{"formula": "Y4N3", "sg": "R-3m, no. 166", "xc": "r2SCAN", "net spin moment [μB/atom]": 0.0}